Simulation summary

| Formula | Symmetry | System | Theory | Remark | Result |
|---|---|---|---|---|---|
| amorphous Al2O3 layer on beta-Ga2O3(-201) | - | O vacancy (charge +2; 3.1 Å into the β-Ga2O3 from the interface; nearest its centre are O at 2.1 Å, Ga at 2.2 Å and Ga at 2.2 Å) in a stack | PBEsol on HSE06 geometries | atoms' shifts narrowly missed their lab check; one small model of the interface; the glass has partly ordered | initial-state O 1s core-electron binding energy shift (ΔCEBE) induced by the defect on one atom lying 2.9 Å from its centre, the 3rd of 5 classes at that radius from highest to lowest value 0.77 eV; defect-induced initial-state O 1s binding-energy shift for one atom 2.9 Å from the defect center (2nd highest value among 5 site types at that distance) 0.84 eV; initial-state O 1s core-level shift (CLS) in binding energy due to the defect for a single atom at 2.9 Å from its centre (highest in value of 5 inequivalent sites there) 0.91 eV; defect-induced O 1s core-level binding energy shift (initial-state approximation, mean of 2 atoms at 3.0 Å from the defect centre) 0.79 eV; initial-state shift in the 2p binding energy of one gallium atom caused by the defect centered 3.0 Å away 1.06 eV; defect-induced O 1s core-level binding energy shift (initial-state approximation, mean of 2 atoms at 3.2 Å from the defect centre) 0.56 eV |
| monoclinic HfO2 | P21/c | Ti on Hf's site next to interstitial O, charge -1, spin 1/2, about C1 symmetry, nucleus: Hf with 7 O at 2.05 to 2.25 Å, 3.16 Å from the atom with the most spin | DD-PBE0 on HSE06 geometries | this charge is never the stable one | Voronoi spin population of the atom -0.006 electrons |
| elemental silicon | P63/mmc | hexagonal-diamond structure, in shear on (10-10) along [-12-10], other stresses relaxed | r2SCAN | - | separation of the neighboring silicon atoms pulled apart most when sheared to 0% strain 2.351 Å; separation of the neighboring silicon atoms pulled apart most when sheared to 1.4% strain 2.356 Å; separation of the neighboring silicon atoms pulled apart most when sheared to 3.5% strain 2.365 Å; separation of the neighboring silicon atoms pulled apart most when sheared to 7% strain 2.378 Å; separation of the neighboring silicon atoms pulled apart most when sheared to 10.5% strain 2.390 Å; separation of the neighboring silicon atoms pulled apart most when sheared to 14% strain 2.399 Å |
| platinum | Fm-3m | substitutional S on the Pt site at the maximum of the generalized stacking fault energy (GSFE) curve for 1/6[11-2] slip on the (111) plane | r2SCAN | - | Bader charge of S at the site nearest the fault plane -0.05 e; distance between sulfur and its closest atom, for S on the site nearest the fault plane 2.263 Å; Bader charge on S in the bulk-like region far from the fault -0.04 e; S nearest-neighbour distance far from the fault plane 2.247 Å; defect relaxation volume away from the fault, in the bulk-like region 2.8 Å³ |
| clean (111) surface of iridium | - | band of the rock of CH3 bonded to N (the highest in wavenumber of 3 such; one mode per cell) at the reacting site before the step SiMe3* → SiMe2* + Me* (earlier: SiMe3(NMe2) dissociates at its bond to NMe2), A_cell = 1.0 nm² | r²SCAN+rVV10 | such values missed their lab check in r2SCAN+rVV10 | harmonic vibrational wavenumber ν̃ 1192 1/cm; harmonic wavenumber after deuteration (H → D) 1050 1/cm |
| amorphous ZrO2 network | - | reaction Zr-O + H2S → Zr-SH + H-O of one molecule with one Zr-O bond, one site picked for a low TS, d(Zr–O) = 2.23 Å, CN(attacked Zr) = 6 O, CN(leaving O) = 4 Zr, ∠Zr–O–Zr = 96°, 100°, 121° to the bond | r²SCAN on r²SCAN+rVV10 geometries | not checked against measurements; a learned potential made the glass; other bonds change too; the search is unsure in glasses with a metal | E(pre-reaction complex) − E(empty glass) − E(free molecule) 1.31 eV |
| zircon-type hafnium orthosilicate | - | Pt interstitial (Pt_i) | G0W0 from r²SCAN + r²SCAN relaxation energies | a lower state may be missing; spin-orbit coupling matters here, and is left out; less sure for a partly filled d or f shell; the host's gap may be too narrow; not converged with the cell's size; not checked against measurements | (0/2−) thermodynamic transition level above the valence band edge 5.57 eV; (2−/4−) thermodynamic transition level above the valence band edge 7.11 eV |
| clean β2(2×4)-reconstructed InAs(001) | - | reaction GaCl3(g) → GaCl2* + Cl* (dissociative adsorption; GaCl2 goes to the As atom and Cl to the In atom) at a threefold atom at the trench's edge and the dimer atom that it bears (bare In and bare As), lateral cell area of 2.96 nm² | HSE06-D3(BJ)//r²SCAN+rVV10 | r2SCAN+rVV10 missed its lab check on barriers; a lower path may exist | activation barrier relative to the adsorbed state 0.67 eV; apparent activation energy (TS relative to the separated reactants) -1.26 eV; activation energy for the back reaction 0.05 eV |
| wurtzite zinc(II) oxide | P63mc | Cu-Ga pair (Cu_Zn–Ga_Zn), charge 0, atom: O with 1 Ga at 1.88 Å and 3 Zn at 2.01 to 2.03 Å, 1.9 Å from the defect | HSE06 ΔSCF on r²SCAN geometries | such values missed their lab check | change in oxygen 1s binding energy from its perfect-crystal value 0.66 eV |
| Mo((CH3)3CN)2Cl2* → Mo((CH3)3CN)2Cl* + Cl* on Mo(110) with 11.4 O nm⁻² preadsorbed | - | lateral cell area: 1.75 nm² | harmonic transition-state theory on RPBE//rev-vdW-DF2 | the layer has a lower arrangement that the search missed; the barrier may be too high, as the path starts above the reactants' lowest state; the layer rearranges into a higher form than its reference, and a lower one may exist; may be too fast, as any rise to the separated fragments isn't counted | log10(sr) at 300 °C, with sr the reactive sticking coefficient without blocking by the layer -32.2 |
| MgZn3Se4 | P-43m | W on Zn's site, an ordered alloy | r2SCAN | this charge state isn't settled | closest tungsten–selenium distance, charge state +2 2.44 Å; W dopant offset from the lattice site at q = +2 0.02 Å; closest tungsten–selenium distance, charge state +1 2.51 Å; W dopant offset from the lattice site at q = +1 0.02 Å; closest tungsten–selenium distance, charge state 0 2.49 Å; W dopant offset from the lattice site at q = 0 0.01 Å |
| hydroxylated anatase TiO2(001), with 4.7 terminal OH per nm² | - | reaction O-H* + TiI4 → O-TiI3* + HI (first ligand exchange), 1.28 nm² cell | transition-state theory on RPBE//r²SCAN+rVV10 | r2SCAN+rVV10 missed its lab check on barriers; a lower path may exist; the saddle may be that of another motion; this method's largest rise lies between other states | log₁₀ of the rate of crossing the barrier from the gas, per free site, in s⁻¹, at p = 1 Torr and T = 100 °C -15.4; log₁₀ of the rate of crossing the barrier from the gas, per free site, in s⁻¹, at p = 1 Torr and T = 200 °C -12.2; log₁₀ of the rate of crossing the barrier from the gas, per free site, in s⁻¹, at p = 1 Torr and T = 300 °C -10.1; log₁₀ of the rate of crossing the barrier from the gas, per free site, in s⁻¹, at p = 1 Torr and T = 400 °C -8.6 |
| a single Bi adatom at a close-packed step of Rh(100) | - | - | transition-state theory on r²SCAN+rVV10 with PBEsol's prefactor | this method missed its lab check on barriers; the program warned about an electronic state; the slab's magnetism may be an artefact | Γ_hop per path on the terrace at 25 °C 0.0013 s⁻¹; Γ_hop per path on the terrace at 100 °C 1.4 s⁻¹; Γ_hop per path on the terrace at 250 °C 4200 s⁻¹; Γ_hop per path on the terrace at 400 °C 350000 s⁻¹ |
| product complex of the gas-phase protolysis Sc(Me-amd)Cp2 + HI → Sc(Me-amd)CpI + CpH | - | singlet; Me-amd: N,N'-dimethylacetamidinate | PW6B95-D3(BJ)//ωB97X-D3(BJ) | not checked against measurements | enthalpy at 298 K with respect to the infinitely separated reactants -55.1 kJ mol⁻¹ |
| adsorbed CH2CHCH on RhAl(110) (mixed Al/Rh termination, Al precoverage 11.9 nm⁻²) | - | lateral cell area: 1.01 nm² | RPBE//rev-vdW-DF2 | the same calculation in rev-vdW-DF2 missed its lab check on clean surfaces | formation energy ΔEf with respect to gaseous CH4 and H2 3.65 eV; adsorption energy penalty vs. the clean surface (positive = weaker binding) -0.65 eV |
| SiI2N(C(CH3)(NCH(CH3)2))(CH(CH3)2)* on Co/Si-terminated CoSi2(110) | - | - | rev-vdW-DF2 | - | nitrogen–silicon bond length in the adsorbate 1.86 Å; r_max(Si–I), adsorbate-internal bonds 2.76 Å |
| amorphous In-Zn oxide (In:Zn = 2:1) | - | O atom (neighbours Zn at 1.94 Å (which has 4 O), In at 2.09 Å (6 O), In at 2.27 Å (6 O), In at 2.30 Å (6 O)), defect-free, quenched sample 3, 1 eV broadening, energy scale calibrated to ZnO's measured peak | r²SCAN with half a core hole | such values missed their lab check; a learned potential made the glass | O K-edge absorption onset at a cross section of 0.25 Mb 531.38 eV; centroid energy of the O K-edge absorption spectrum between 528 and 548 eV 538.41 eV; O K-edge XANES peak energy (peak 1 of 4) 533.3 eV; position of the 2nd of 4 oxygen K-edge absorption peaks 536.9 eV; energy of the 3rd of 4 peaks in the O K-edge XAS spectrum 540.8 eV; E_peak (O K-edge XAS, peak 4 of 4) 544.7 eV |
| Si-Si bond cleavage in Si(SiH3)F2-SiH3 (a cluster model of silicon) by F⁻ in aqueous solution | - | 6 additional explicit water molecules, 1 M etchant, associative mechanism | ωB97M-V/SMD//B3LYP-D4 | this method missed its lab check | electronic energy of the entrance-channel complex relative to the separated-reactant asymptote -45.2 kJ mol⁻¹; electronic energy of the first transition state relative to the separated reactants (Si-F forms and Si-O forms) -17.5 kJ/mol; electronic energy of INT1 (adduct) relative to the isolated reactants -58.8 kJ mol⁻¹; TS2 electronic energy referenced to the free reactants (Si-Si bond-breaking step) -19.1 kJ mol⁻¹; electronic energy of the post-cleavage intermediate Int2 (new ligand on the central atom) relative to the separated-reactant asymptote -32.3 kJ mol⁻¹; electronic energy ΔE of the third TS (transfer of H) measured from the isolated reactants -21.3 kJ mol⁻¹ |
| amorphous In-Ga-Zn oxide (In:Ga:Zn = 2:1:3) | - | O atom (neighbours Ga at 1.84 Å (which has 4 O), Zn at 2.03 Å (4 O), In at 2.17 Å (6 O), In at 2.20 Å (6 O)), defect-free, quenched sample 3, 1 eV broadening, energy scale calibrated to ZnO's measured peak | r²SCAN with half a core hole | such values missed their lab check; a learned potential made the glass | O K-edge absorption onset at a cross section of 0.25 Mb 532.42 eV; centroid energy of the O K-edge absorption spectrum between 528 and 548 eV 539.18 eV; O K-edge XANES peak energy (peak 1 of 3) 534.3 eV; position of the 2nd of 3 oxygen K-edge absorption peaks 537.9 eV; energy of the 3rd of 3 peaks in the O K-edge XAS spectrum 544.4 eV |
| Ni(tmeda)Cl2 adsorbed on Ni/Si-terminated NiSi(111) precovered with 3.9 I per nm² | - | 1.54 nm² cell, tmeda: tetramethylethylenediamine | r²SCAN+rVV10//rev-vdW-DF2 | the same calculation in rev-vdW-DF2 missed its lab check on clean surfaces; may be bound too weakly, as this method favours another spin | energy of adsorption (negative = exothermic) -1.36 eV |
| Mo3Si | Pm-3n | free-standing 0.74 nm thick (111) film, 11 atomic layers, both faces Si-terminated, 300 K, current along [1-21] | PBEsol + non-self-consistent spin-orbit coupling on rescaled r²SCAN geometries | not checked against measurements | conductance per unit width in the ballistic limit (Fermi energy shifted by -0.2 eV) 3.34 G₀/nm; conductance per unit width in the ballistic limit (Fermi energy shifted by -0.1 eV) 2.86 G₀/nm; conductance per unit width in the ballistic limit (Fermi energy shifted by +0.1 eV) 2.03 G₀/nm; conductance per unit width in the ballistic limit (Fermi energy shifted by +0.2 eV) 2.04 G₀/nm |
| O-site N with added H close to the a-Al2O3/a-InGaZnO4 interface | - | depth in a-InGaZnO4 = 6.5 Å, relative to interface 1 | r2SCAN | one site in one model; includes a wider rearrangement of the stack; an unsure charge correction; its depth differs with its charge; the passivant doesn't stay bonded at the defect; not checked against measurements | binding energy of H relative to interstitial H at 4.7 Å into the amorphous InGaZnO4, positive for bound, EF at the a-InGaZnO4 VBM -0.95 eV; energy to release H to an interstitial site 4.7 Å into amorphous InGaZnO4, Fermi level at mid-gap of amorphous InGaZnO4 -0.95 eV |
| initially adsorbate-free p(2×2) buckled-dimer Si0.5Ge0.5(100), bearing 16.3 adsorbed F atoms per nm² | - | reaction 1/2 F2(g) → F(surface), A = 1.23 nm² per surface cell | HSE06//r²SCAN+rVV10 | r2SCAN+rVV10 missed its lab check on metals; a rebuilt layer, which a real surface needn't reach; one random arrangement of the alloy | average ΔE of reaction over the coverage range from 13.1 per nm² to the present coverage -3.72 eV |
| interstitial Au atom in organosilicate glass (SiCOH) with 25% CH2 bridges | - | defect charge +2, EF at mid-gap, mean over cells (lowest-energy site in each) | HSE06 on r²SCAN geometries | not checked against measurements; the glass is a bond-switching model; charge or spin leaves the guest in some cells; an electronic state is unsure | solution energy relative to a free Au atom 3.60 eV |
| cubic lanthanum(III) oxide | Ia-3 | Pb on the La site (Pb_La), Wyckoff 8a site, 6-fold coordinated by O, mean neighbour distance 2.45 Å | HSE06 | this method missed its lab check | highest stable charge state 1 e; lower limit of the stable charge states -3 e |
| amorphous In-Zn-O with In:Zn = 1:3 | - | Zn atom (bonded to 4 O at 1.88 to 2.19 Å), no defects, quench #6 | r²SCAN with semicore states | such values missed their lab check; a learned potential made the glass | C_Q (e²qQ/h) of ⁶⁷Zn 31.0 MHz |
| amorphous In-Ga-Zn oxide (In:Ga:Zn = 3:2:1) | - | O atom (neighbours Ga at 1.81 Å (which has 4 O), Ga at 1.87 Å (4 O), Ga at 1.99 Å (5 O); 3.29 Å from the defect) at an O vacancy holding one H (charge +1; as H on metal; the missing O was bonded to 2 In and 1 Ga; nearest metals In at 1.9 Å, In at 2.1 Å, Ga at 2.7 Å, Ga at 3.1 Å and Ga at 3.4 Å) | LAK ΔSCF on r²SCAN geometries | not checked against measurements; a learned potential made the glass; without the cell's charged background, about 0.2 eV higher per unit of positive charge | O 1s core-level binding energy shift relative to the O average in the defect-free film 0.42 eV |
| Hf0.75Zr0.25O2 in the orthorhombic Pbcn structure with 6.25% Ge substitution on the cation sublattice | - | no applied stress, one SQS realization with cell contents Hf23Zr7Ge2O64 | PBEsol | not checked against measurements | computed VBM–CBM gap (counting any defect levels) 4.06 eV |
| amorphous In-Zn oxide (In:Zn = 5:1) | - | O atom (bonded to 3 In and 1 Zn; 3.83 Å from the defect) at an O vacancy (charge +2; the missing O was bonded to 3 In; nearest metals In at 2.2 Å, In at 2.4 Å, In at 2.7 Å, Zn at 2.9 Å and In at 3.4 Å) | r2SCAN | not checked against measurements; a learned potential made the glass; without the cell's charged background, about 0.2 eV higher per unit of positive charge; with the core hole its sign may differ | initial-state O 1s core-level shift (CLS) from the mean O binding energy in the defect-free film 0.80 eV; O 1s binding energy shift in the initial-state approximation, relative to the same atom without the defect 0.21 eV |
| cubic indium sesquioxide | - | Be on the In site (Be_In), charge +1, spin 1, on the In site with 6 O at a mean 2.19 Å, about C1 symmetry, nucleus: In with 6 O at 2.14 to 2.32 Å, 2.14 Å from the atom with the most spin | r²SCAN on HSE06 geometries | a lower, rearranged state exists | Voronoi spin population of the atom -0.010 electrons |
| thermal ALD of Ni on Ni(111) from Ni(CO)4, then O2, then CH3OH | - | doses: 10 Pa for 2 s then 100 Pa for 10 s then 100 Pa for 10 s, with 5 s purges | a mean-field microkinetic model on rev-vdW-DF2 (worse than guessing on published processes) | this model missed its lab check; may miss an oxide, with no Hubbard U; the model has no sink for the precursor's carbon, so any that stays limits growth; saturation is unsure, as dense layers rebuild the surface; rests on which adsorbates are assumed to crowd each other; the film may be impure | lower bound of the atomic layer deposition temperature window, scanned over 50–400 °C 50 °C |
| amorphous Ga-Zn-O with Ga:Zn = 1:2 | - | O atom (bonded to 2 Ga and 1 Zn; 3.23 Å from the defect) at interstitial H (charge +1; as a hydroxyl; nearest metals Ga at 2.3 Å, Zn at 2.4 Å, Ga at 2.4 Å, Ga at 2.6 Å and Zn at 2.7 Å) | LAK on r²SCAN geometries | such values missed their lab check; a learned potential made the glass | C_Q (e²qQ/h) of ¹⁷O 5.32 MHz |